First-principles data

H2Pb2Se2BrCl (Cm, No. 8) / r2SCAN+rVV10 (remark: doubtful: the cell and its end members may not have kept one structure) / mixing energy relative to HPbSeBr and HPbSeCl in the C2/m structure -0.031 meV per atom